Simulation summary

Task: estimate the r2SCAN+rVV10 result for SiH<sub>4</sub> on the clean SrO-terminated tetragonal SrTiO<sub>3</sub>(001) surface (intact molecule, surface coverage 0.83 nm^-2) (remark: the real surface's reconstruction is left out).
Answer: net Bader charge on the adsorbate -0.03 e and vacuum level shift on adsorption 1.06 eV

Task: estimate the DD-PBE0 on HSE06 geometries result for Au<sub>Si</sub>-C<sub>Si</sub> in silicon (charge -1, spin 1, about C3v symmetry, nucleus: Si with 4 Si at 2.35 to 2.37 Å, 3.82 Å from the atom with the most spin, mean of 6 alike) (remark: the isotropic part lacks core polarization).
Answer: isotropic ²⁹Si hyperfine coupling a -11.0 MHz and axial ²⁹Si hyperfine coupling b (A∥ = a + 2b) -1.88 MHz

Task: estimate the rev-vdW-DF2 result for SiIOH adspecies on the Si termination of Mo<sub>5</sub>Si<sub>3</sub>(110) (remark: this method missed its lab check).
Answer: formation energy (against H2O(g), SiH4(g), HI(g) and H2(g)) -2.70 eV

Q: What does PBEsol on HSE06 geometries give for Sn<sub>In</sub>-Zn<sub>Ga</sub> in monoclinic IGZO (P2/m, #10) (Ga and Zn ordered in rows, charge +1, spin 1/2, on the In site with 6 O at a mean 2.19 Å, about Cs symmetry, nucleus: Zn with 4 O at 1.97 Å, part of the defect, 2.52 Å from the atom with the most spin) (remark: not a gapped ground state in this method)?
A: The quadrupole coupling eQVzz/h of ⁶⁷Zn is 9.19 MHz and the net spin on the atom (in its Voronoi cell) is 0.027 electrons.